Simulation summary

Compound, Symmetry, Case, Functional, Remark, Result
reaction Mo((CH3)3CN)(N(CH3)2)* → Mo((CH3)3CN)* + N(CH3)2* on Mo(110), -, -, harmonic transition-state theory on r²SCAN+rVV10//rev-vdW-DF2, the same calculation in rev-vdW-DF2 missed its lab check on barriers; a bond is so stretched that an adsorbate may be little more than its pieces; a ligand is bound by another atom than usual, "log10 kb (s⁻¹ per site, unit coverages) at 300 °C 6.0"
amorphous Si3N4 with surface densities of 4.3 NH2 and 4.3 NH per nm², -, "bis(cyclopentadienyl)dimethylhafnium adsorbed on a full inhibitor layer of acetylacetone (enol) (bound by Hacac + NH2* → C5H7O2* + NH3; 3.4 per nm²), slab cell with a surface area of 1.16 nm²", r²SCAN+rVV10, not checked against measurements; one patch of a glass that a learned potential made; the slab has a lower form, E_ads of the molecule (negative = bound) -0.75 eV
amorphous In-Ga-Zn oxide (In:Ga:Zn = 1:3:6), -, "O atom (bonded to 1 In and 3 Zn at 1.90 to 2.18 Å), defect-free, quenched sample 3", r2SCAN meta-GGA, such values missed their lab check; a learned potential made the glass, oxygen-17 quadrupolar coupling C_Q 3.05 MHz; electric field gradient asymmetry parameter 0.21
one Ga atom on free-standing monolayer h-BN with a single N vacancy, -, "where it lands from above, in a periodic sheet of 71 atoms", r²SCAN+rVV10, -, "HOMO level, with the atom-side vacuum level as zero -4.32 eV; E_LUMO − E_vac (atom side) -2.56 eV"
an isolated pair of neutral Br and I atoms, -, "lowest electronic state found, relative to the separate atoms", scalar-relativistic ωB97M-V, not checked against measurements, interatomic potential at 0.7 Å 928.9 eV; interatomic potential at 0.8 Å 565.4 eV; interatomic potential at 0.9 Å 352.9 eV; interatomic potential at 1 Å 228.9 eV; interatomic potential at 1.1 Å 153.0 eV; interatomic potential at 1.2 Å 103.8 eV
a-GaZnO (Ga:Zn = 1:2), -, "O atom (neighbours Ga at 1.87 Å (which has 4 O), Zn at 1.97 Å (4 O), Zn at 2.00 Å (4 O), Zn at 2.17 Å (4 O)), no defects, quench #1", LAK ΔSCF on r²SCAN geometries, not checked against measurements; a learned potential made the glass, "EB(O 1s) − ⟨EB(O 1s, defect-free film)⟩ 0.55 eV"
a-HfO2 surface prepared with 6.7 OH per nm² and then dosed to an uptake of 5.0 HF per nm², -, A = 1.20 nm² per surface cell, r²SCAN+rVV10, "a rebuilt layer, which a real surface needn't reach; one patch of a glass that a learned potential made", "mean net atomic charge (Bader) of added F with 1 Hf neighbours -0.77 e; d(F-Hf), mean for added F bonded to 1 Hf 2.002 Å"
clean Si(111)-2×2 with adatoms, -, "band of the rock of CH3 bonded to Si (mixed with the wag of SiH2 bonded to C and Si; 2 modes per cell) at the reacting site after the step SiH3CH3(g) → SiH2CH3* + H* (at an adatom and the nearest rest atom (bare Si and bare Si)), A_cell = 1.5 nm²", DFT (PBEsol), "not checked against measurements; the product may have lower forms; rough, from few k-points", "infrared intensity per cell, sum of the two in-plane polarizations 51 km/mol"
α-cristobalite SiO2(101) with 4.9 single silanols per nm², -, "Mg atom (in Cl3HfMgO; bonded to O, and to 4 O of the surface) of the adsorbed product of the step Mg-O-H* + HfCl4 → Mg-O-HfCl3* + HCl (earlier: MgCp2 binds at O-H and loses Cp as CpH, then H2O replaces the grafted group's Cp with OH, releasing CpH), coverage 0.61 per nm²", HSE06 ΔSCF on r²SCAN+rVV10 geometries, "its lab check passed, but had no case like this; its calibration, in a metal, may not carry over; the product may have lower forms", "Mg 2p3/2 core-level binding energy (CLBE, from the surface's pre-adsorption vacuum level, aligned to one measured peak) 56.64 eV"
gas-phase reaction GaF(OH)2 → GaF(OH) + OH, -, -, a collision-limit estimate on r²SCAN-D4//PBE0-D3(BJ), not checked against measurements, common logarithm of an upper bound on the high-pressure-limit rate constant in s⁻¹ at 200 °C -26.0; common logarithm of an upper bound on the high-pressure-limit rate constant in s⁻¹ at 300 °C -18.3; common logarithm of an upper bound on the high-pressure-limit rate constant in s⁻¹ at 400 °C -12.9
O/Al(110) with 8.9 O atoms nm⁻² adsorbed on the originally clean surface, -, "reaction O(g) → O(surface), A = 0.90 nm² per surface cell", RPBE//r²SCAN+rVV10, "r2SCAN+rVV10 missed its lab check; a rebuilt layer, which a real surface needn't reach", mean differential reaction energy over the range from zero to this coverage -6.99 eV
surface reaction MoO2(NH2)(ads) → MoO(NH2)(ads) + O(ads) on the Mo/N-terminated (001) plane of β-Mo2N, -, -, rev-vdW-DF2, this method missed its lab check, reaction barrier measured from the adsorbed reactant 1.00 eV
V_S center near the BN (hexagonal)/MoS2 (monolayer) interface, -, "1.5 Å deep in single-layer MoS2 (interface 2), Mo-coordinated site, CN = 3", HISS, one site in one model; includes a wider rearrangement of the stack; not converged with the cell's size; a broken-symmetry spin state; the same calculation in HSE06 missed its lab check, effective U for charge state 0 1.15 eV; effective U for charge state -1 0.90 eV
gas-phase oxidative addition RhCp + HI → RhHCpI, -, -, ωB97M-V//ωB97X-D3(BJ), this method missed its lab check on activation energies, H(TS) − H(separated reactants) at 298 K on the triplet (S = 1) surface -60.6 kJ mol⁻¹
rearranged model of OH-containing a-Al2O3 with HF adsorbed at an areal density of 1.8 nm⁻², -, A = 1.11 nm² per surface cell, r²SCAN+rVV10, "a rebuilt layer, which a real surface needn't reach; from a provisional projection; one patch of a glass that a learned potential made", "mean ICOHP per F–Al bond, added F with 1 Al neighbours -7.31 eV; mean BO(F–Al) by ICOBI, added F bonded to 1 Al 0.59"
"initially clean NiSi(010) (Pnma setting, b the shortest axis) after adsorption of 3.5 I/nm²", -, "removal of one surface atom as NiI2(g), A = 1.13 nm² per surface cell", RPBE//r²SCAN+rVV10, "not checked against measurements; a rebuilt layer, which a real surface needn't reach; an upper bound; the starting surface has a lower form", "E_rem, lowest value among the sites found, any ligands sourced from the surface 3.48 eV"
electron-impact ion-pair formation from gas-phase CF3CH2OCF2CHF2 giving CHF2CFOCH2CF3⁺ and F⁻, -, "parent molecule: 1,1,2,2-tetrafluoroethyl 2,2,2-trifluoroethyl ether", B2GP-PLYP-D3(BJ)//ωB97X-D3(BJ), not checked against measurements, reaction threshold energy from thermochemistry at 0 K 9.35 eV
scandium trialuminide, Pm-3m, "F bound to the Al vacancy, F with 1 Al and 2 Sc neighbors", r2SCAN meta-GGA, -, energy quantum of the softest of the three localised fluorine vibrations with the host held fixed 25 meV; intermediate ħω of the three localized F modes in a rigid host lattice 26 meV; ħω_max of the three F modes (fixed host) 47 meV
a-InGaZnO4 (cooling rate 3 K/ps), -, "O atom (bonded to 1 In, 1 Ga and 2 Zn; 2.98 Å from the defect) at an O vacancy (charge +2; the missing O was bonded to 1 In, 1 Ga and 2 Zn; nearest metals Zn at 2.1 Å, Zn at 2.2 Å, Ga at 2.2 Å, In at 2.3 Å and Ga at 2.9 Å)", r2SCAN meta-GGA, "not checked against measurements; a learned potential made the glass; without the cell's charged background, about 0.2 eV higher per unit of positive charge; with the core hole its sign may differ", O 1s XPS binding energy shift (initial-state approximation) referenced to the mean of all O sites in the defect-free film 0.35 eV; initial-state ΔBE(O 1s) vs. the same atom without the defect -0.07 eV
"SiMe3(NHSiMe3) adsorbed on Si0.5Ge0.5(100)-(2×1), with one H on each dimer atom", -, "molecular adsorption, coverage 0.82 nm⁻²", HSE06-D3//r²SCAN+rVV10, not checked against measurements; one random arrangement of the alloy, E_ads (negative for stable adsorption) -0.67 eV
2H-molybdenum disulphide, P63/mmc, substitutional antimony on the molybdenum site (Sb_Mo), r²SCAN+rVV10, -, "number of unpaired spins in charge state 0 1; number of unpaired spins in charge state -1 0.0; on-site magnetic moment of Sb in the 0 charge state, integrated over the PAW sphere 0.01 Bohr magnetons"
a-In–Ga–Zn–O with cation ratio In:Ga:Zn = 5:1:6, -, "In atom (bonded to 5 O; 3.55 Å from the defect) at an O vacancy holding two H (charge 0; as two H on metals; the missing O was bonded to 1 In, 1 Ga and 1 Zn; nearest metals Zn at 1.9 Å, Ga at 1.9 Å, In at 2.3 Å, Zn at 3.4 Å and Zn at 3.5 Å)", r2SCAN meta-GGA, "such values missed their lab check, which had only other elements; a learned potential made the glass", ¹¹⁵In quadrupolar coupling constant C_Q 130 MHz; electric field gradient asymmetry parameter 0.86
isolated neutral Cu–Mo diatomic system, -, "positive sign corresponds to δ+ on Mo, lowest electronic state obtained", scalar-relativistic r²SCAN, -, electric dipole moment μ(r = 1.3 Å) 3.60 D; electric dipole moment μ(r = 1.4 Å) 2.03 D; electric dipole moment μ(r = 1.5 Å) 2.00 D; electric dipole moment μ(r = 1.6 Å) 1.88 D; electric dipole moment μ(r = 1.8 Å) 1.54 D; electric dipole moment μ(r = 2 Å) 1.31 D
bulk crystalline CuCl2, C2/m, etch reaction CuCl2(s) + HI(g) → CuClI(g) + HCl(g), r²SCAN+rVV10, -, overall energy of reaction per atom etched 1.59 eV